crystal, space group, method, remark, formation enthalpy [eV per atom]
SrCu3Ge4O12, Im-3, revTPSS, doubtful: it includes the strain energy of another functional's geometry, -1.45